DFT results

| Crystal | System | Functional | Remark | Result |
|---|---|---|---|---|
| clean molybdenum (110) surface | reaction Mo(C6H6)2 → C12H11Mo* + H* (by C-H scission) at a full inhibitor layer of (dimethylamino)trimethylsilane (bound by SiMe3(NMe2) → SiC5H14N* + ½ H2; 2.0 per nm²), less one molecule per cell,, 1.54 nm² periodic slab model | optB88-vdW//r2SCAN+rVV10 | not checked against measurements; a structure isn't fully relaxed | transition-state energy (relative to the separated reactants) -2.60 eV; shift of the transition-state energy by the inhibitor (inhibited less uninhibited surface, each at its best site) 0.03 eV; reaction energy (from the separated reactants to the adsorbed products) -3.24 eV |
| clean C54-TiSi₂(001) surface | reaction [C2H3O2]* + Hf(NMe2)4 → NMe2* + [C2H3O2]Hf(NMe2)3* (Hf(NMe2)4 = tetrakis(dimethylamido)hafnium) at a full inhibitor layer of acetic acid (bound by AcOH → C2H3O2* + H*; 3.2 per nm²), less one molecule per cell,, 1.57 nm² periodic slab model | optB88-vdW//r2SCAN+rVV10 | not checked against measurements; an unconfirmed saddle; the slab has a lower form | transition-state energy (relative to the separated reactants) -0.40 eV; activation barrier (from the adsorbed state) 1.40 eV |
| amorphous SiO₂ with one OH group per six Si atoms (Si₃₆O₇₅H₆ model) | reaction Si-O + NH3 → Si-NH2 + H-O of one molecule with one Si-O bond, one site chosen for a low-lying TS, d(Si–O) = 1.63 Å, ∠Si–O–Si = 138°, 4 O on the attacked Si, 2 Si on the leaving O | r2SCAN on r2SCAN+rVV10 geometries | barely checked against measurements; the glass is a bond-switching model; probably about 0.2 eV too low, to judge by coupled cluster on molecules | transition-state energy (relative to the free gas and the empty glass) 0.45 eV; activation barrier (from the molecule's lowest state beside the bond) 0.78 eV |
| clean ruthenium (0001) surface | reaction [CH3O3S]* + Ru(EtCp)2 → EtCp* + [CH3O3S]Ru(EtCp)* (Ru(EtCp)2 = bis(ethylcyclopentadienyl)ruthenium) at a full inhibitor layer of methanesulfonic acid (bound by MeSO3H → CH3SO3* + ½ H2; 5.7 per nm²), 1.57 nm² periodic slab model | r2SCAN+rVV10 | not checked against measurements; a surface atom is drawn up, over an unknown barrier; an inhibitor lifts off the surface, over an unknown barrier; from a constrained structure, not a true saddle; includes a rearrangement of the surface | transition-state energy (relative to the separated reactants) 7.21 eV; activation barrier (from the adsorbed state) 8.05 eV |
| amorphous Al₂O₃ film surface with an areal OH density of 7.2/nm² | reaction O-H* + WCl5 → O-WCl4* + HCl, 1.11 nm² periodic slab model | HSE06-D3(BJ)//r2SCAN+rVV10 | r2SCAN+rVV10 missed its lab check on barriers; a lower path may exist; one patch of a glass that a learned potential made; the slab has a lower form | transition-state energy (relative to the separated reactants) -1.54 eV |
| amorphous HfO₂ film surface with an areal OH density of 6.7/nm² | reaction Hf(NEtMe)4 → HfC12H32N4(H)* (in which the surface's O-H bond parts, with what it took from the surface in brackets; Hf(NEtMe)4 = tetrakis(ethylmethylamido)hafnium) at a full inhibitor layer of (dimethylamino)trimethylsilane (bound by SiMe3(NMe2) + H* → SiC3H9* + C2H7N; 2.5 per nm²), 1.19 nm² periodic slab model | optB88-vdW//r2SCAN+rVV10 | not checked against measurements; an unconfirmed saddle; one patch of a glass that a learned potential made | transition-state energy (relative to the separated reactants) -0.64 eV; activation barrier (from the adsorbed state) 0.67 eV; shift of the transition-state energy by the inhibitor (inhibited less uninhibited surface, each at its best site) 1.10 eV |
| amorphous Si₃N₄ surface with 4.3 NH₂ nm⁻² and 4.3 NH nm⁻² | reaction N-H* + HfCl4 → N-HfCl3* + HCl at a full inhibitor layer of 2,2,6,6-tetramethyl-3,5-heptanedione (enol) (bound by Hthd + NH2* → C11H19O2* + NH3; 1.7 per nm²), 1.16 nm² periodic slab model | rev-vdW-DF2//r2SCAN+rVV10 | not checked against measurements; a higher saddle may lie on the way; its edge-sharing tetrahedra may be unusually reactive; one patch of a glass that a learned potential made; the slab has a lower form | transition-state energy (relative to the separated reactants) 2.44 eV; activation barrier (from the adsorbed state) 2.80 eV; shift of the transition-state energy by the inhibitor (inhibited less uninhibited surface, each at its best site) 3.51 eV |
| clean platinum (111) surface | reaction MoCl5 → MoCl4* + Cl* at a full inhibitor layer of acetic acid (bound by AcOH → C2H3O2* + ½ H2; 7.2 per nm²), 1.67 nm² periodic slab model | r2SCAN+rVV10 | not checked against measurements; a surface atom is drawn up, over an unknown barrier; an inhibitor lifts off the surface, over an unknown barrier; an unconfirmed saddle; includes a rearrangement of the surface; the inhibitors move aside, over an unknown barrier | transition-state energy (relative to the separated reactants) 0.71 eV; shift of the transition-state energy by the inhibitor (inhibited less uninhibited surface, each at its best site) 3.82 eV |
| glassy MgSiO₃ | reaction Mg-O + H2O → Mg-OH + H-O of one molecule with one Mg-O bond, at one 3.04 Å bond picked as typical, with the attacked Mg bonded to 5 O, and the leaving O to 2 Si at angles of 77° and 149° to the bond | r2SCAN+rVV10 | barely checked against measurements; a learned potential made the glass; other bonds change too; probably about 0.2 eV too low, to judge by coupled cluster on molecules; the search is unsure in glasses with a metal; the attacked bond doesn't fully break; counted from a lower form of the glass | transition-state energy (relative to the free gas and the empty glass) 0.86 eV |
| amorphous SiO₂ film surface with an areal OH density of 4.1/nm² | reaction [CH3O3S]* + MoCl5 → Cl* + [CH3O3S]MoCl4 at a full inhibitor layer of methanesulfonic acid (bound by MeSO3H + OH* → CH3SO3* + H2O; 3.4 per nm²), less one molecule per cell,, 1.45 nm² periodic slab model | optB88-vdW//r2SCAN+rVV10 | not checked against measurements; a higher saddle may lie on the way; from a constrained structure, not a true saddle; one patch of a glass that a learned potential made; the slab has a lower form | transition-state energy (relative to the separated reactants) 0.24 eV; activation barrier (from the adsorbed state) 1.28 eV |
| wurtzite CoO(0001) with 5.7 bridging OH per nm² (a model of native cobalt oxide) | reaction Hacac → acac* + H* (by O-H scission; Hacac = acetylacetone (enol)), 1.40 nm² periodic slab model | optB88-vdW//r2SCAN+rVV10 | r2SCAN+rVV10 missed its lab check on barriers; a higher saddle may lie on the way; the saddle may be that of another motion; this method nearly closes the oxide's gap | transition-state energy (relative to the separated reactants) -1.40 eV; largest barrier from a minimum on the path itself 0.03 eV |
| clean TiN (100) facet | reaction MoCl5 → MoCl4* + Cl* at a full inhibitor layer of bis(dimethylamino)dimethylsilane (bound by SiMe2(NMe2)2 → SiC4H12N* + C2H6N*; 1.1 per nm²), 1.78 nm² periodic slab model | optB88-vdW//r2SCAN+rVV10 | not checked against measurements; from a constrained structure, not a true saddle; other bonds change too | transition-state energy (relative to the separated reactants) -4.04 eV; activation barrier (from the adsorbed state) -0.14 eV; shift of the transition-state energy by the inhibitor (inhibited less uninhibited surface, each at its best site) 1.03 eV |
| bare Cu(111) | reaction HfCp(NMe2)3 → Hf(C5H5)(NMe2)2* + NMe2* (HfCp(NMe2)3 = (cyclopentadienyl)tris(dimethylamido)hafnium) at a full inhibitor layer of methanesulfonic acid (bound by MeSO3H → CH3SO3* + ½ H2; 5.4 per nm²), less one molecule per cell,, 1.48 nm² cell | r2SCAN+rVV10 | not checked against measurements; an unconfirmed saddle; the inhibitors move aside, over an unknown barrier; the reference layer relaxed to a lower form | transition-state energy (relative to the separated reactants) 0.89 eV; activation barrier (from the adsorbed state) 1.75 eV; shift of the transition-state energy by the inhibitor (inhibited less uninhibited surface, each at its best site) 1.66 eV |
| amorphous Ta₂O₅ film surface with an areal OH density of 4.7/nm² | reaction O-H* + Mo(NtBu)2(NMe2)2 → O-Mo(NtBu)(NHtBu)(NMe2)2* (Mo(NtBu)2(NMe2)2 = bis(tert-butylimido)bis(dimethylamido)molybdenum), 1.27 nm² periodic slab model | rev-vdW-DF2//r2SCAN+rVV10 | r2SCAN+rVV10 missed its lab check on barriers; crowded by its periodic images; one patch of a glass that a learned potential made; the slab has a lower form | transition-state energy (relative to the separated reactants) -1.07 eV |
| amorphous TiO₂ film surface with an areal OH density of 4.1/nm² | reaction O-H* + Mo(NMe2)4 → O-Mo(NMe2)3* + HNMe2 (Mo(NMe2)4 = tetrakis(dimethylamido)molybdenum), 1.46 nm² periodic slab model | rev-vdW-DF2//r2SCAN+rVV10 | r2SCAN+rVV10 missed its lab check on barriers; a lower path may exist; one patch of a glass that a learned potential made | transition-state energy (relative to the separated reactants) -1.54 eV |
| amorphous WO3 with 4.1 OH per nm² (a model of tungsten's native oxide) | reaction [C4H12NSi]H* + Ru(EtCp)2 → [C4H12NSi]Ru(EtCp)* + EtCpH (Ru(EtCp)2 = bis(ethylcyclopentadienyl)ruthenium) at a full inhibitor layer of bis(dimethylamino)dimethylsilane (bound by SiMe2(NMe2)2 + 2 H* → SiC4H13N* + C2H7N; 2.0 per nm²), less one molecule per cell,, 1.46 nm² cell | optB88-vdW//r2SCAN+rVV10 | not checked against measurements; one patch of a glass that a learned potential made | transition-state energy (relative to the separated reactants) 2.10 eV; activation barrier (from the adsorbed state) 3.50 eV; reaction energy (from the separated reactants to the adsorbed products) 1.13 eV |
| glassy SrTiO₃ | reaction Sr-O + H2O → Sr-OH + H-O of one molecule with one Sr-O bond, attack at Sr in 7-fold O coordination, breaking a typical 2.59 Å bond to O, which has 1 Ti and 3 Sr nearest neighbors and bond angles of 106°, 110° and 118° with that bond | r2SCAN on r2SCAN+rVV10 geometries | barely checked against measurements; a learned potential made the glass; other bonds change too; probably about 0.2 eV too low, to judge by coupled cluster on molecules; the search is unsure in glasses with a metal; the attacked bond doesn't fully break | transition-state energy (relative to the free gas and the empty glass) 0.33 eV; activation barrier (from the molecule's lowest state beside the bond) 0.35 eV |
| methyl-terminated OSG (SiCOH) with Me/Si ≈ 0.33 (Si₃₀C₁₀O₅₅H₃₀ cell) | reaction Si-CH3 + HF → Si-F + CH4 of one molecule with one Si-CH3 bond, 1.84 Å bond selected for a low-energy activated complex, first shell of 3 O and 1 C for the attacked Si, 3 H and 1 Si for the leaving C, Si–C–neighbor angles 110°, 111°, 112° | r2SCAN on r2SCAN+rVV10 geometries | barely checked against measurements; the glass is a bond-switching model; probably about 0.2 eV too low, to judge by coupled cluster on molecules | transition-state energy (relative to the free gas and the empty glass) 1.34 eV; activation barrier (from the molecule's lowest state beside the bond) 1.65 eV |
| bare W(110) | reaction HfCp(NMe2)3 → C11H22HfN3* + H* (by C-H scission; HfCp(NMe2)3 = (cyclopentadienyl)tris(dimethylamido)hafnium) at a full inhibitor layer of 3-hexyne (bound by hexyne → C6H9* + ½ H2; 3.4 per nm²), less one molecule per cell,, 1.48 nm² cell | r2SCAN+rVV10 | not checked against measurements | transition-state energy (relative to the separated reactants) -0.26 eV; activation barrier (from the adsorbed state) 1.15 eV; shift of the transition-state energy by the inhibitor (inhibited less uninhibited surface, each at its best site) 2.95 eV; reaction energy (from the separated reactants to the adsorbed products) -0.84 eV |
| hydroxylated monoclinic ZrO₂ (1̄11) surface with a bridging OH density of 4.5 nm⁻² | reaction aniline → NHPh* + H* (by N-H scission), 1.33 nm² periodic slab model | rev-vdW-DF2//r2SCAN+rVV10 | r2SCAN+rVV10 missed its lab check on barriers | transition-state energy (relative to the separated reactants) -0.56 eV |
| amorphous silicon oxyfluoride (SiOF) whose F atomic fraction is 7% (represented by Si₃₆F₈O₆₈) | reaction Si-F + HF → Si-F + HF of one molecule with one Si-F bond, one 1.58 Å bond sampled as typical, leaving F initially bonded to 1 Si, attacked Si lying 1.58 Å from its F neighbour and 1.60, 1.61 and 1.61 Å from its three O neighbours | PBE0-D3(BJ) on r2SCAN+rVV10 geometries | barely checked against measurements; the glass is a bond-switching model; probably about 0.2 eV too low, to judge by coupled cluster on molecules | transition-state energy (relative to the free gas and the empty glass) 1.29 eV; activation barrier (from the molecule's lowest state beside the bond) 1.61 eV |
| hydrogenated amorphous silicon, with 10% H (modelled as H12Si108) | reaction Si-Si + HF → Si-F + H-Si of one molecule with one Si-Si bond, at one 2.45 Å bond picked for a low transition state, with the attacked Si bonded to 4 Si, and the leaving Si to 4 Si at angles of 102°, 114° and 118° to the bond | PBE0-D3(BJ) on r2SCAN+rVV10 geometries | barely checked against measurements; a learned potential made the glass; other bonds change too; some cells of the glass have a lower form; probably about 0.2 eV too low, to judge by coupled cluster on molecules; the highest of 4 saddles; a higher saddle may lie on the way | transition-state energy (relative to the free gas and the empty glass) 0.76 eV |
| amorphous SiOCN with 11% H (modelled as Si40O40N18C10H14) | reaction Si-C + H2O → Si-OH + H-C of one molecule with one Si-C bond, at one 1.86 Å bond picked as typical, with the attacked Si bonded to 2 O, 1 N and 1 C, and the leaving C to 2 H and 2 Si at angles of 109°, 110° and 112° to the bond | rev-vdW-DF2 on r2SCAN+rVV10 geometries | barely checked against measurements; the glass is a bond-switching model; probably about 0.2 eV too low, to judge by coupled cluster on molecules | transition-state energy (relative to the free gas and the empty glass) 1.61 eV; activation barrier (from the molecule's lowest state beside the bond) 2.34 eV |
| Cu₂O(100) model of the Cu native oxide, with 5.6 bridging OH sites per nm² | reaction O-H* + Hf(NMe2)4 → O-Hf(NMe2)3* + HNMe2 (Hf(NMe2)4 = tetrakis(dimethylamido)hafnium) at a full inhibitor layer of aniline (bound by aniline + OH* → C6H6N* + H2O; 4.2 per nm²), less one molecule per cell,, 1.43 nm² periodic slab model | r2SCAN+rVV10 | not checked against measurements | transition-state energy (relative to the separated reactants) 0.48 eV; activation barrier (from the adsorbed state) 1.41 eV; reaction energy (from the separated reactants to the adsorbed products) 0.01 eV; reaction energy (from the separated reactants to the separated products) -0.38 eV |
| a-MoO₃ surface (4.1 OH nm⁻²) representing the native oxide of molybdenum | reaction O-H* + Ru(tmm)(CO)3 → O-Ru(CO)3(tmm·H)* (Ru(tmm)(CO)3 = tricarbonyl(trimethylenemethane)ruthenium) at a full inhibitor layer of (dimethylamino)trimethylsilane (bound by SiMe3(NMe2) + H* → SiC3H9* + C2H7N; 2.7 per nm²), 1.46 nm² periodic slab model | rev-vdW-DF2//r2SCAN+rVV10 | not checked against measurements; a higher saddle may lie on the way; a surface atom is drawn up, over an unknown barrier; an unconfirmed saddle; one patch of a glass that a learned potential made | transition-state energy (relative to the separated reactants) 1.23 eV; activation barrier (from the adsorbed state) 1.65 eV; shift of the transition-state energy by the inhibitor (inhibited less uninhibited surface, each at its best site) 1.05 eV |
| H-terminated Si(100)-(2×1), one H per surface dimer atom | reaction [C4H10O3P]* + Ru(tmm)(CO)3 → [C4H10O3P]Ru(tmm)(CO)2* + CO (Ru(tmm)(CO)3 = tricarbonyl(trimethylenemethane)ruthenium) at a full inhibitor layer of butylphosphonic acid (bound by BuPO3H2 + H* → PC4H10O3* + H2; 5.1 per nm²), 1.18 nm² periodic slab model | r2SCAN+rVV10 | not checked against measurements; from a constrained structure, not a true saddle | transition-state energy (relative to the separated reactants) 5.54 eV; activation barrier (from the adsorbed state) 6.00 eV |